GW (G0W0@PBEsol) run on GeO2 [I4_1/amd], on the lattice of TiO2 finished: computed bandgap = 3.38 eV; vs lab value: unstrained GeO2 (rutile, P42/mnm): band gap = 4.6 eV
HSE06@PBE run on gallium aluminum phosphide GaAl2P3 [Imm2] finished: computed bandgap = 2.28 eV
r2SCAN run on BaGe2O5 [P-1] finished: computed bandgap = 2.87 eV
HSE06@PBE run on Tl12NFBr8 [P4/m], +4.5% shear strain between [001] and [100] finished: computed bandgap = 1.70 eV